First-principles data

| Compound | Symmetry | Case | Method | Remark | Result | experimental value |
|---|---|---|---|---|---|---|
| ScZrTiB6 | P-6m2 | spin-orbit: if heavy | r2SCAN | - | resistivity at 300 K of a square wire 8 nm wide in r2SCAN, with any correction for spin-orbit coupling 20.6 μΩ cm | - |
| cubic ordered Ga0.75Al0.25 | Pm-3m | - | r2SCAN, from the Fermi surface | - | mean plasma frequency 12.13 eV | - |
| WSeS | P-6m2 | - | r2SCAN+rVV10 | - | volume 19.4 Å³/atom | - |
| orthorhombic SrDy2O4 | Pnma | - | HSE06 with spin-orbit coupling where it matters | without spin-orbit coupling | electron effective mass 0.75 m_e | - |
| Y3AsN4 | R3m | - | r2SCAN | - | formation energy -1.39 eV/atom | - |
| tetragonal Fe3Al (triiron aluminide) | I4/mmm | - | r2SCAN | - | magnetic moment 1.85 μB/atom | Fe3Al (Fm-3m): saturation moment per atom = 1.3 μB |
| rhombohedral HfWN3 | R-3 | - | PBEsol | - | density 11.62 g/cm³; energy above competing phases 235 meV/atom; states at Fermi level 0.50 per eV per atom | - |
| SnGeTe2 | Cm | - | r2SCAN+rVV10 | - | energy above competing phases 23 meV/atom | - |
| cubic NaSc3O3N | Pm-3m | - | r2SCAN | - | bulk modulus 184 GPa | - |
| trigonal ordered Ga0.5Al0.5 | P-3m1 | - | r2SCAN | - | calculated band gap 0.00 eV | - |
| TlBi(CO3)2 | P21 | - | HSE06 | - | calculated band gap 4.79 eV | - |
| tetragonal NiCu3Be4 | I4/mmm | - | r2SCAN | - | shear modulus 81 GPa; Young's modulus 209 GPa | - |
| orthorhombic InS (indium monosulfide) | Pnnm | - | HSE06 | - | calculated band gap 2.20 eV | band gap = 1.9 eV (orthorhombic) |
| tetragonal VO2 (vanadium dioxide) | P4_2nm | u: 6.1, double counting: following, bands: r2scan, kelvin: 600 | r2SCAN+DMFT at 600 K with U = 6.1 eV, paramagnetic, with an assumed rate for phonons | with mostly assumed scattering | paramagnet's resistivity at 600 K by DMFT 139 μΩ cm | - |
| (101) defect chalcopyrite cobalt thiogallate surface | - | - | r2SCAN | may be polar | surface energy 0.65 J/m2 | - |
| orthorhombic W2CuAl4Si | Pmm2 | - | r2SCAN | - | magnetic moment 0.00 μB/atom | - |
| rhombohedral SnTe4 | R-3m | - | rev-vdW-DF2 | - | density 6.52 g/cm³; energy above competing phases 43 meV/atom; states at Fermi level 0.23 per eV per atom | - |
| tetragonal Mg6Rh3Sn | P4/mmm | - | PBEsol | - | magnetic moment 0.00 μB/atom | - |
| monoclinic Nb3Mo2ReAl2 | C2 | - | r2SCAN | - | shear modulus 110 GPa; Young's modulus 281 GPa | - |
| orthorhombic Cu2CdPtO4 | Cmmm | temperature: 300 | Boltzmann equation in the hybrid HSE06 | without scattering by spins, k-mesh untested | mean lattice thermal conductivity at 300 K by the Boltzmann equation in HSE06 22.96 W/(m K); lattice thermal conductivity in its worst direction at 300 K by the Boltzmann equation in HSE06 16.77 W/(m K); ratio of the best direction's lattice thermal conductivity to the worst's at 300 K by the Boltzmann equation in HSE06 1.65 | - |
| SrLaZnTl | P-1 | - | r2SCAN | - | shear modulus 18 GPa; Young's modulus 44 GPa | - |
| tetragonal Y2IrAlH12 | I-42d | - | r2SCAN | - | formation energy -0.44 eV/atom | - |
| monoclinic Bi3AsTe3 | P2_1/m | - | r2SCAN+rVV10 | - | shear modulus 18 GPa; Young's modulus 45 GPa | - |
| trigonal BaRu2O6 | P-31m | - | r2SCAN | - | lowest optical vibration at Γ 92 cm⁻¹ | - |
| cubic MnTi2O4 | Fd-3m | - | r2SCAN | - | contrast of the reflectance between polarisations at 555 nm 0 points | - |
| hexagonal NaSnSi2As3 | P6_3 | - | HSE06 | - | calculated least direct gap 0.46 eV; calculated band gap with spin-orbit coupling 0.21 eV | - |
| (131) orthorhombic YGe3 surface | Cmcm | - | LDA | - | surface energy 1.09 J/m2 | - |
| inverse Heusler Fe2CoSi | F-43m | - | r2SCAN | - | volume 10.8 Å³/atom | - |
| cubic Tl2Ti2O7 | Fd-3m | - | r2SCAN | - | magnetic moment 0.00 μB/atom | - |
| MgSb2 | Immm | (011) surface | r2SCAN+rVV10 | - | work function 4.61 eV | - |
| hexagonal PaTcGe | P-62m | - | r2SCAN | - | bulk modulus 173 GPa | - |
| HfGeCl6 | R3 | - | HSE06 | - | calculated least direct gap 4.48 eV | - |